r2SCAN+rVV10 predicts that the reaction Zr(acac)3* + F* → Zr vacancy + ZrF(acac)3(g) at a top Zr atom (originally bonded to 6 F) on amorphous ZrF<sub>4</sub> model (1.39 nm² cell) (remark: not checked against measurements; a state may be metastable; crowded by its periodic images; one site of one small amorphous model) has a desorption energy of the etch product of 3.25 eV.

rev-vdW-DF2//r2SCAN+rVV10 predicts that the reaction Ni(py)2* + 2 F* → Ni vacancy + NiF2(py)2(g) (py = pyridine) at a top Ni atom (originally bonded to 5 F) on NiF<sub>2</sub> surface with (110) orientation (1.20 nm² cell) (remark: not checked against measurements; a state may be metastable; a structure isn't fully relaxed; another spin state is close in energy; its electronic state is in doubt) has a desorption energy of the etch product of 3.45 eV.

RPBE//r2SCAN+rVV10 predicts that the reaction In(CH3CN)* + 3 F* → In vacancy + InF3(CH3CN)(g) at a top In atom (originally bonded to 6 F) on InF<sub>3</sub> surface with (01-12) orientation (1.17 nm² cell) (remark: not checked against measurements) has a desorption energy of the etch product of 2.81 eV.

r2SCAN+rVV10 predicts that the reaction Sn(THF)2* + 4 F* → Sn vacancy + SnF4(THF)2(g) at a top Sn atom (originally bonded to 6 F) on SnF<sub>4</sub> surface with (001) orientation (1.65 nm² cell) (remark: not checked against measurements; a state may be metastable) has a desorption energy of the etch product of 4.20 eV.

RPBE//r2SCAN+rVV10 predicts that the reaction Hf(dmpe)* + 4 Cl* → Hf vacancy + HfCl4(dmpe)(g) (dmpe = 1,2-bis(dimethylphosphino)ethane) at a top Hf atom (originally bonded to 4 O and 3 Cl) on chlorinated m-HfO<sub>2</sub>(-111), Cl areal density 9.2 × 10¹⁴ cm⁻² (1.31 nm² cell) (remark: not checked against measurements; includes the strain of a crowded layer; may include a rearrangement of the surface) has a desorption energy of the etch product of -0.67 eV.

rev-vdW-DF2//r2SCAN+rVV10 predicts that the reaction SrBr2* → Sr vacancy + SrBr2(g) at a top Sr atom (originally bonded to 7 F) on SrF<sub>2</sub> surface with (111) orientation (1.29 nm² cell) (remark: not checked against measurements; a state may be metastable) has a desorption energy of the etch product of 5.91 eV.

HSE06-D3(BJ)//r2SCAN+rVV10 predicts that the reaction Al(CH3COO)2* + F* → Al vacancy + AlF(CH3COO)2(g) at a top Al atom (originally bonded to 6 F) on α-AlF<sub>3</sub>(01-12), six-coordinated site (1.92 nm² cell) (remark: not checked against measurements; a state may be metastable) has a desorption energy of the etch product of 6.41 eV.

rev-vdW-DF2//r2SCAN+rVV10 predicts that the reaction Hf(dmae)3* + F* → Hf vacancy + HfF(dmae)3(g) (dmae = 2-dimethylaminoethoxide) at a top Hf atom (originally bonded to 6 F) on HfF<sub>4</sub> surface with (100) orientation (1.52 nm² cell) (remark: not checked against measurements; a state may be metastable) has a desorption energy of the etch product of 3.27 eV.

RPBE//r2SCAN+rVV10 predicts that the reaction HfH* + 3 F* → Hf vacancy + HfHF3(g) at a top Hf atom (originally bonded to 6 F) on amorphous HfOF<sub>2</sub> model (1.39 nm² cell) (remark: not checked against measurements; one site of one small amorphous model) has a desorption energy of the etch product of 0.86 eV.

r2SCAN+rVV10 predicts that the reaction MnH* + Cl* → Mn vacancy + MnHCl(g) at a top Mn atom (originally bonded to 5 Cl) on MnCl<sub>2</sub> surface with (10-14) orientation (1.58 nm² cell) (remark: not checked against measurements) has a desorption energy of the etch product of 2.52 eV.

HSE06-D3(BJ)//r2SCAN+rVV10 gives the reaction Sc(N2H4)2* + 3 F* → Sc vacancy + ScF3(N2H4)2(g) at a top Sc atom (originally bonded to 5 F) on fivefold site of ScF<sub>3</sub>(100) (1.62 nm² cell) (remark: not checked against measurements; a state may be metastable; includes a rearrangement of the surface; the vacancy's form may be peculiar to r2SCAN+rVV10) a desorption energy of the etch product of 6.07 eV.

RPBE//r2SCAN+rVV10 predicts that the reaction Cu(NMe3)2* + Cl* → Cu vacancy + CuCl(NMe3)2(g) at a top Cu atom (originally bonded to 3 Cl) on CuCl surface with (110) orientation (1.60 nm² cell) (remark: not checked against measurements; the whole slab distorted, so it may not be the real surface) has a desorption energy of the etch product of 0.15 eV.

ωB97M-V//r2SCAN+rVV10 predicts that the reaction Hf(SCH3)3* + F* → Hf vacancy + HfF(SCH3)3(g) at a top Hf atom (originally bonded to 6 F; already out on the surface, 6.3 Å from its lattice site) on fluorinated m-HfO<sub>2</sub>(-111) with 18.3 F/nm² (in a rebuilt form of the surface, 1.31 nm² cell) (remark: not checked against measurements; includes a rearrangement of the surface; the surface has many rebuilt forms, and lower ones may exist; the surface is metastable, as it has a lower form) has a desorption energy of the etch product of 3.73 eV.

rev-vdW-DF2//r2SCAN+rVV10 predicts that the reaction Sn(NMe2)* + 3 F* → Sn vacancy + SnF3(NMe2)(g) at a top Sn atom (originally bonded to 5 O and 1 F) on fluorinated (110)-oriented rutile SnO<sub>2</sub> with a surface fluorine concentration of 9.3 atoms nm⁻² (1.29 nm² cell) (remark: not checked against measurements; a ligand is more a radical than an anion; electrons also move or pair; its electronic state is in doubt; sensitive to the slab's thickness) has a desorption energy of the etch product of 5.41 eV.

HSE06-D3(BJ)//r2SCAN+rVV10 gives the reaction Mg(dmae)2* → Mg vacancy + Mg(dmae)2(g) (dmae = 2-dimethylaminoethoxide) at a top Mg atom (originally bonded to 5 Cl) on MgCl<sub>2</sub> surface with (10-14) orientation (1.56 nm² cell) (remark: not checked against measurements) a desorption energy of the etch product of 4.76 eV.

rev-vdW-DF2//r2SCAN+rVV10 predicts that the reaction Ga(acnac)2* + F* → Ga vacancy + GaF(acnac)2(g) (acnac = 4-iminopent-2-en-2-olate) at a top Ga atom (originally bonded to 5 F) on fivefold site of GaF<sub>3</sub>(01-12) (2.01 nm² cell) (remark: not checked against measurements; a state may be metastable) has a desorption energy of the etch product of 3.43 eV.